Calculated properties

Calculations on HfSnS4 (space group P2/m) with r2SCAN+rVV10 shifted to the HSE06 gap yield a n(589 nm) at 4° from c of 2.67, a refractive index at 589 nm for light polarized along b of 3.31 and a refractive index nearly perpendicular to (100) at a wavelength of 589 nm of 3.67.
Calculations on LiScIrSb (space group F-43m) with HSE06 yield a calculated electronic band gap of 1.4 eV.
Calculations on BaNi3Zn2 (space group P6/mmm) with r2SCAN yield an imaginary part of the dielectric constant due to interband transitions at 0.5 eV of 36, an imaginary part of the dielectric constant due to interband transitions at 0.75 eV of 29, an imaginary part of the dielectric constant due to interband transitions at 1 eV of 34, an imaginary part of the dielectric constant due to interband transitions at 1.25 eV of 32, an imaginary part of the dielectric constant due to interband transitions at 1.5 eV of 22 and an imaginary part of the dielectric constant due to interband transitions at 2 eV of 13.
With r2SCAN+rVV10, we obtain for Cs3PaU2Te6 (space group C2/m) a calculated E_g (with SOC) of 0.00 eV.